Computed values

According to r²SCAN, Rh5PtGa4 in P4/mmm has a Rh 4d partial density of states at the Fermi level per eV per Rh atom of 0.73, a Pt 5d partial density of states at the Fermi level per eV per Pt atom of 1.62, a Ga 4s partial density of states at the Fermi level per eV per Ga atom of 0.014 and a Ga 4p partial density of states at the Fermi level per eV per Ga atom of 0.093.

At the r²SCAN level, Au6Ag in R-3 shows an Ag 4d partial density of states at the Fermi level per eV per Ag atom of 0.044 and an Au 5d partial density of states at the Fermi level per eV per Au atom of 0.081.

At the r²SCAN level, LaPt4Si12 in Im-3 shows a La 5d partial density of states at the Fermi level per eV per La atom of 0.37, a La 4f partial density of states at the Fermi level per eV per La atom of 0.20, a Pt 5d partial density of states at the Fermi level per eV per Pt atom of 0.14 and a Si 3p partial density of states at the Fermi level per eV per Si atom of 0.61.

According to r2SCAN+U, CuNiCoO4 in C2/m has a Cu 3d partial density of states at the Fermi level per eV per Cu atom of 0.21, a Ni 3d partial density of states at the Fermi level per eV per Ni atom of 0.28, a Co 3d partial density of states at the Fermi level per eV per Co atom of 0.11 and an O 2p partial density of states at the Fermi level per eV per O atom of 0.17.